Crystal & Space group & Theory & Result \\
\hline
orthorhombic Li$_2$NiO$_2$ & - & r2SCAN+U & effective hole mass parallel to a 2.0 m_e; hole effective mass along c 2.2 m_e; hole effective mass along [010] 25 m_e \\
Cs$_3$Tl$_3$PbBr$_8$ & No. 166 & r2SCAN+rVV10 & hole eff. mass (ab plane) 2.1 m_e; hole effective mass along c 3.4 m_e \\